DFT results

Within r2SCAN, a Zn atom (bonded to 4 O; 3.49 Å from the defect) at an O vacancy holding one H (charge +1; as H on metal; the missing O was bonded to 2 In and 2 Zn; nearest metals Zn at 1.8 Å, Zn at 2.0 Å, In at 2.3 Å, In at 2.6 Å and Ga at 3.4 Å) in amorphous In-Ga-Zn oxide (In:Ga:Zn = 2:1:1) (remark: such values missed their lab check; a learned potential made the glass) is found to have a C_Q(⁶⁷Zn) of 12.5 MHz and an electric-field-gradient (EFG) asymmetry η of 0.55.
Within binary-encounter-Bethe (BEB) theory on Hartree-Fock orbitals with an ωB97M-V threshold, gaseous Nb(NtBu)Br2 (name: dibromo(tert-butylimido)niobium) (remark: not checked against measurements; Hartree-Fock's electronic state may differ from DFT's) is found to have a total electron ionization cross section at 50 eV of 23.2 Å², a total electron ionization cross section at 70 eV of 24.3 Å², a total electron ionization cross section at 100 eV of 23.4 Å², a total electron ionization cross section at 200 eV of 18.2 Å², a total electron ionization cross section at 500 eV of 10.6 Å² and a total electron ionization cross section at 1000 eV of 6.37 Å².
An O atom (bonded to 2 In and 1 Ga; to 2 In and 2 Ga without the defect; 2.04 Å from the defect) at an O vacancy (charge +2; the missing O was bonded to 2 In, 1 Ga and 1 Zn; nearest metals Zn at 2.0 Å, In at 2.3 Å, In at 2.4 Å, Ga at 2.5 Å and Ga at 2.7 Å) in amorphous indium gallium zinc oxide with an atomic ratio of In:Ga:Zn = 4:2:3 was studied in r2SCAN (remark: such values missed their lab check; a learned potential made the glass), where its ¹⁷O quadrupole coupling C_Q (eQV_zz/h) equals 5.07 MHz and its electric-field-gradient (EFG) asymmetry η equals 0.20.
the Σ9 (7 7 10)/(-1 -1 14)[1-10] asymmetric tilt grain boundary in bcc Mo was studied in PBEsol (remark: not checked against measurements), where its work of separation equals 4.72 J/m^2.
Within a mean-field microkinetic model on optB88-vdW//rev-vdW-DF2 (worse than guessing on published processes), the (EtCp)Rh(COD)/H2 thermal ALD process for Rh on Rh(111) (doses: 10 Pa for 2 s then 100 Pa for 10 s, with 5 s purges, cod: 1,5-cyclooctadiene) (remark: this model missed its lab check; the model has no sink for the precursor's carbon, so any that stays limits growth; the window has gaps; near this end, the cycles swing, perhaps falsely, and their mean is taken) is found to have a minimum temperature of the ALD window, scanned from 50 to 400 °C of 275 °C.
Within HSE06, interstitial Mn in beta-Ga2O3 [C2/m] (in the lowest form on its migration path) (remark: a rival form or path lies close; not checked against measurements) is found to have a charge-state +2 relaxation volume, Fermi level pinned to the valence band edge of 18.1 Å^3 and a V_rel (q = +2, EF = CBM) of 32.9 Å^3.
The Fe interstitial (Fe_i) in wurtzite gallium mononitride [P63mc, No. 186] (charge +3, spin 5/2, about C3v symmetry, nucleus: N with 1 Fe at 1.94 Å and 4 Ga at 2.05 to 2.15 Å, 1.94 Å from the atom with the most spin, mean of 3 alike) was studied in r2SCAN on HSE06 geometries (remark: in a test radical the isotropic part was over 25% off the all-electron value), where its isotropic part of the nitrogen-14 hyperfine tensor equals 7.06 MHz and its axial part b of the ¹⁴N hyperfine interaction (A∥ = a_iso + 2b) equals -0.26 MHz.
Interstitial H in cubic Y2O3 [Ia-3] was studied in DD-RSH-CAM (remark: a lower state may be missing; the host's gap may be too wide; this method missed its lab check), where its (−/+) CTL above the VBM equals 4.59 eV and its (−/+) CTL below the CBM equals 2.49 eV.
The etch step (*Ge)3GeCl + H(g) → (*Ge)2GeHCl + *Ge• (H• breaking the Ge-Ge back bond) on Cl-terminated Ge(111) with one Cl per top-layer Ge atom (A = 1.25 nm² per surface cell) was studied in rev-vdW-DF2//r2SCAN+rVV10 (remark: r2SCAN+rVV10 missed its lab check on barriers; semilocal DFT tends to lower or remove radicals' barriers; the saddle may be that of another motion), where its reaction barrier with respect to the adsorbed reactant equals 0.13 eV, its transition-state energy relative to the separated reactants equals 0.07 eV and its effective activation energy Ea,eff (largest uphill climb from any state to a later one) equals 0.13 eV.
Within ωB97M-V/SMD//B3LYP-D4, the aqueous cleavage of the Si-Si bond of SiH2(OH)-Si(SiH3)3 (a cluster model of silicon) by F⁻ (3 further explicit waters, etchant at 1 mol/L, associative path) (remark: this method missed its lab check; B3LYP-D4 and ωB97M-V disagree, so the saddle may be misplaced) is found to have a gas-phase electronic energy component of the Gibbs free energy of activation at 25 °C of -86.4 kJ/mol, an implicit solvation contribution to the free energy barrier at 25 °C of 82.4 kJ/mol, a ZPE contribution to ΔG‡ at 25 °C of 0.2 kJ/mol, a thermal contribution to the activation enthalpy (excluding zero-point energy) at 25 °C of 5.9 kJ/mol and an entropic contribution (−TΔS‡) to the Gibbs free energy of activation at 25 °C of 40.9 kJ/mol.
Within scalar-relativistic PBE0, an isolated pair of neutral Na and In atoms (lowest electronic state found, classical scattering by the repulsive part of the potential, by centre-of-mass energy) (remark: not checked against measurements) is found to have an elastic momentum-transfer cross section Qm at 100 eV of 3.59 Å², an elastic momentum-transfer cross section Qm at 300 eV of 2.15 Å², an elastic momentum-transfer cross section Qm at 1000 eV of 1.05 Å² and an elastic momentum-transfer cross section Qm at 3000 eV of 0.496 Å².
Within r2SCAN, an O atom (bonded to 2 In and 2 Zn; 3.71 Å from the defect) at interstitial H (charge -1; as H on metal; nearest metals Zn at 1.8 Å, In at 1.8 Å, In at 2.8 Å, Ga at 2.9 Å and In at 3.0 Å) in amorphous indium gallium zinc oxide with an atomic ratio of In:Ga:Zn = 4:1:1 (remark: such values missed their lab check; a learned potential made the glass; usually not the lowest form at this charge) is found to have a ¹⁷O quadrupole coupling C_Q (eQV_zz/h) of 2.75 MHz and an electric-field-gradient (EFG) asymmetry η of 0.51.
The reaction Si-O + H2O → Si-OH + H-O of one molecule with one Si-O bond in a-SiO2 (1 OH per 6 Si, Si36O75H6 supercell) (single typical site: bond length 1.61 Å, Si under attack with 4 O neighbors, departing O with 2 Si neighbors and a bond angle of 171°) was studied in r2SCAN+rVV10 (remark: this method missed its lab check on reaction energies; the glass is a bond-switching model), where its ΔG of reaction at 25 °C, 1 bar per gas equals 0.41 eV, its ΔG of reaction at 400 °C, 1 bar per gas equals 1.00 eV and its ΔG of reaction at 900 °C, 1 bar per gas equals 1.74 eV.
Within rev-vdW-DF2//r2SCAN+rVV10, the reaction RuCp2 → C10H9Ru* + H* (by C-H scission, on the surface's metal atoms; RuCp2 = bis(cyclopentadienyl)ruthenium) at a full inhibitor layer of acetylacetone (enol) (bound by Hacac → C5H7O2* + ½ H2; 3.4 per nm²) on bare (100) face of TiN (slab cell with a surface area of 1.78 nm²) (remark: not checked against measurements; from a constrained structure, not a true saddle) is found to have a transition-state energy relative to the separated reactants of 5.29 eV, an energy barrier with respect to the adsorbed state of 5.80 eV and a ΔETS = ETS(with inhibitor) − ETS(without inhibitor), best site on each surface of 4.46 eV.
Within PBEsol Born charges, the cell's unreacted Si-H bonds (5, held in place) around the step Si-H* + Hf(NEtMe)4 → Si-Hf(NEtMe)3* + HNEtMe on Si(100)-(2×1)-H phase with all dimers doubly occupied as H–Si–Si–H (A_cell = 1.2 nm²) (remark: not checked against measurements; rough, from few k-points) is found to have a ΣI_IR of their stretches (before the step, E ∥ surface normal) of 68 km/mol.
The reaction HfCp(NMe2)3 → Hf(C5H5)(NMe2)2* + NMe2* (HfCp(NMe2)3 = (cyclopentadienyl)tris(dimethylamido)hafnium) on amorphous MoO3 with an OH density of 4.1 nm⁻², as a model of native Mo oxide (slab cell with a surface area of 1.46 nm²) was studied in r2SCAN+rVV10 (remark: not checked against measurements; one patch of a glass that a learned potential made), where its E(adsorbed products) − E(separated reactants), with the surface annealed equals -1.86 eV.
A recoiling As atom in GaAs [F-43m] (bonded to 4 Ga, 144-atom cell at 0 K, kicked along [0.32 -0.48 1], 26° from pointing at a bonded neighbour, on a line that passes 1.1 Å from the Ga atom 2.2 Å ahead, one trajectory after a recoil of 17.2 eV) was studied in r2SCAN molecular dynamics, where its distance of the primary knock-on atom (PKA) from its initial position at 6.42 fs equals 0.42 Å, its distance of the primary knock-on atom (PKA) from its initial position at 8.17 fs equals 0.53 Å, its distance of the primary knock-on atom (PKA) from its initial position at 11.87 fs equals 0.75 Å, its distance of the primary knock-on atom (PKA) from its initial position at 18.4 fs equals 1.07 Å, its distance of the primary knock-on atom (PKA) from its initial position at 26.78 fs equals 1.35 Å and its distance of the primary knock-on atom (PKA) from its initial position at 39.86 fs equals 1.71 Å.
Within PBE0-D3(BJ), gaseous As(NMe2)2 is found to have an As-N bond distance, center to ligand of 1.838 Å, an IAO partial charge of the central As atom of 0.49 e and a net Bader charge on the As center of 0.93 e.
Within ωB97X-D3(BJ), gaseous ZrBr4⁻ (doublet, anion of: zirconium tetrabromide) is found to have an E_ZPE of 0.080 eV, a lowest normal-mode frequency (harmonic) of 32 cm⁻¹ and a maximum harmonic vibrational wavenumber of 280 cm⁻¹.
Within r2SCAN+rVV10, one Ar atom in FSG (SiOF) with 7 at.% F (modeled as Si36F8O68) (most stable site in a single supercell, center 3.15 Å from the nearest unperturbed host atom, shortest guest–host distance d(Ar–F) = 3.17 Å, static) (remark: the glass is a bond-switching model) is found to have a Bader charge on Ar of 0.00 e, a maximum atomic displacement of the glass of 0.04 Å and a host strain energy of 0.00 eV.
Within r2SCAN, an O atom (bonded to 3 In and 1 Zn; 3.32 Å from the defect) at interstitial H (charge -1; as H on metal; nearest metals In at 1.7 Å, Ga at 2.9 Å, In at 3.0 Å, In at 3.4 Å and In at 3.4 Å) in amorphous indium gallium zinc oxide with an atomic ratio of In:Ga:Zn = 3:1:2 (remark: such values missed their lab check; a learned potential made the glass; usually not the lowest form at this charge) is found to have a ¹⁷O quadrupole coupling C_Q (eQV_zz/h) of 2.29 MHz and an electric-field-gradient (EFG) asymmetry η of 0.32.
Within RPBE ΔSCF on r2SCAN+rVV10 geometries, a surface Co atom (bonded to 7 Si, and to S of the adsorbate; 0.2 Å below the adsorbate-free surface's top heavy atom) beside intact adsorbed SOCl2 on Si-terminated bare CoSi2(111) surface (outermost trilayer Si-Co-Si) (adsorbate coverage of 0.91 per nm²) (remark: its lab check passed, but had no case like this; its calibration, in a metal, may not carry over; at best metastable, as a reacted form is lower) is found to have a Co 2p3/2 core-electron binding energy (CEBE) from EF on a scale anchored to one measured line of 778.69 eV.
A C atom (bonded to 2 H, C and Zn, and to Hf of the surface) of intact adsorbed ZnEt2 on OH-terminated m-HfO2(-111) (terminal OH: 2.3 nm⁻², bridging OH: 2.3 nm⁻²) (adsorbate coverage of 0.76 per nm²) was studied in r2SCAN on r2SCAN+rVV10 geometries, where its ground-state q_Bader(C) equals -0.44 e, its Q_Bader of C (final state, incl. core-hole charge) equals -1.18 e and its Bader electrons gained by the adsorbate upon core-hole creation (overestimates the charge transfer) equals 0.22.
B on In's site in In3AlAs4 [P-43m] (an ordered alloy) was studied in r2SCAN+rVV10, where its net atomic charge of B from Bader analysis, defect charge state 0 equals 0.25 e.